Computed values

HSE06 hybrid DFT gives a (101̄0) surface slab of Ca₃RhIn₃Ge₂ (~13 Å thick, indexed on the ordered crystal's axes) a density of states within about 0.2 eV of the Fermi level of 0.520 states/eV per atom.

r2SCAN meta-GGA gives ordered RuGe₀.₂Si₀.₈ (110) (space group No. 123) (slab thickness = 8.3 Å) a density of states within about 0.2 eV of the Fermi level of 0.374 states/eV per atom.